Formula & Symmetry & Case & Theory & Remark & DOS within ~0.4 eV of E$_F$ [states/eV per atom] \\
\hline
V$_3$Mo & Fm$\bar{3}$m, cubic & point defect Nb$_\text{Mo}$, 1/8 substitution & hybrid DFT (HSE06) & - & 1.128 \\
calcium iridate & Cmcm, orthorhombic & point defect In$_\text{Ir}$, 1/6 substitution & DFT (PBEsol) & - & 0.513 \\
Sc$_3$TlB & Pm$\bar{3}$m, cubic & - & HSE12s & - & 0.653 \\
HfPtPd$_2$ & P4/mmm, tetragonal & - & hybrid DFT (HSE06) & - & 0.189 \\
Au$_3$Ag$_7$Zn & P3, trigonal & - & hybrid DFT (HSE06) & doubtful & 0.207 \\
A15 Ta$_3$Sn & - & - & DFT (PBEsol) & - & 1.012 \\
Zr$_6$AuBi$_2$ & P31m, trigonal & point defect Hf$_\text{Zr}$ (11-fold site), 1/18 substitution & r²SCAN+SOC & - & 0.655 \\
RhAl3 & P63/mmc & Ga substituting for Al (3-fold site), 1 in 24 & WC & - & 0.227 \\
YPd$_3$AuB & P6/mmm, hexagonal & point defect Hf$_\text{Y}$ (18-fold site), 1/6 substitution & hybrid DFT (HSE06) & - & 0.331 \\
Ta$_2$Nb$_2$V$_3$C$_7$ & R$\bar{3}$m, rhombohedral & point defect Pb$_\text{V}$ (site 2 of 2), 16.7% Pb substitution & DFT (PBEsol) & - & 0.416 \\
Pt$_5$Au & P4/mmm, tetragonal & - & hybrid DFT (HSE06) & - & 0.931 \\
PtTe & R-3m & - & rVV10 & - & 0.508 \\